Crystal; Space group; System; Functional; Volume [Å³ per atom]
Y2HfZrN2O4; C2; -; PBEsol; 13.0
InAlO₃; P6₃/mmc; at 3 GPa; PBEsol; 10.8
Co₂AlGe₂; P3̄m1; -; HSE06; 13.0
YCuTe₂; P3m1; -; HSE06; 28.5